Computed values

crystal & space group & case & functional & remark & result \\
\hline
ClFGdI & R3m & - & r2SCAN+D3(BJ) & - & Hill-averaged shear modulus G_H 15.35 GPa; E_VRH 39.47 GPa; elastic stiffness coefficient c11 102.6 GPa; elastic stiffness coefficient c12 45.46 GPa; elastic stiffness coefficient c13 7.93 GPa; elastic stiffness coefficient c33 25.74 GPa \\
LaRuSn₃ & I4mm & - & vdW-DF-cx & - & ΔH_f -0.5 eV atom⁻¹ \\
Sn5Ge3Si2 & R3m & - & SevenNet-0 (machine-learned potential) & - & V/N 29 Å^3/atom \\
Ba₂CuPdSn₆ & Amm2 & - & rev-vdW-DF2 & - & N(E) within ~0.4 eV of E_F 0.362 states/eV per atom; energy relative to the composition-weighted average of BaPdSn₃ and BaCuSn₃ in their I4mm forms -2.127 meV per atom \\
BeSTe₃Zn₃ & R3m & - & MACE-MPA-0 (machine-learned potential) & - & V/N 26 Å^3/atom \\
ordered MgSe₀.₅Te₀.₅ & I4̄2d & - & PET-MAD-S 1.6 (machine-learned potential) & - & V/N 30 Å^3/atom \\
Ba₂SeSr₂Te₇Ti₂ & P1 & - & HSE06 & - & theoretical direct band gap 1.678 eV \\
TaRe3 & P2/m & - & HSE06 & - & N(E) within ~0.2 eV of E_F 0.644 states/eV per atom; mean Fermi speed 6.443 10⁵ m/s \\
Ag₂CuMo & I4/mmm & - & r2SCAN & without LO-TO splitting & highest-frequency Γ mode without LO–TO splitting 222 cm^-1 \\
ordered GaSe₀.₅S₀.₅ & R3m & (0001) plane strained biaxially by -1% & r2SCAN+D3(BJ) & - & (0001) out-of-plane strain 0.676 % \\
AlH₅K₂ & P4/mmm & - & HSE06 & - & V/N 16 Å^3/atom \\
BeBr₃IZn & P1 & - & TASK & doubtful & directionally averaged hole effective mass (harmonic mean) 2.793 m₀ \\